Computed values

Formula & Symmetry & measured & Theory & Result \\
\hline
rhombohedral Co₈TaSe₁₈ & R3̄m & - & r²SCAN+rVV10 & density ρ 6.87 g/cm^3; decomposition energy (negative if stable) 57 meV/atom; atomisation energy per atom 3.96 eV per atom; density of states at the Fermi energy 0.49 per eV per atom \\
TiTc & Pm-3m & - & r2SCAN & density ρ 8.20 g/cm^3; atomisation energy per atom 6.00 eV per atom; density of states at the Fermi energy 0.791 per eV per atom \\
rhombohedral Ba₃NiO₄ & R3̄ & - & r²SCAN+U & density ρ 5.99 g/cm^3; decomposition energy (negative if stable) 30 meV/atom \\
BaCu9Al4 & I4/mcm & - & r2SCAN & density ρ 6.50 g/cm^3; decomposition energy (negative if stable) 38 meV/atom; atomisation energy per atom 3.87 eV per atom; density of states at the Fermi energy 0.50 per eV per atom \\
Sc3SiB6 & Pmma & - & PBEsol & density ρ 3.55 g/cm^3; decomposition energy (negative if stable) 56 meV/atom; density of states at the Fermi energy 0.30 per eV per atom \\
trigonal MnSb₂O₆ & P321 & - & r²SCAN+U & density ρ 6.13 g/cm^3; decomposition energy (negative if stable) -39 meV/atom \\
monoclinic AgBO₂ & Cc & - & r2SCAN & density ρ 4.38 g/cm^3; decomposition energy (negative if stable) 63 meV/atom; atomisation energy per atom 5.31 eV per atom \\
fluorite CdF₂ & Fm3̄m & density 6.382 g/cm³ (293 K, given as specific gravity), cohesive energy 229.8 kcal/mol & r²SCAN+rVV10 & density ρ 6.47 g/cm^3; atomisation energy per atom 3.56 eV per atom \\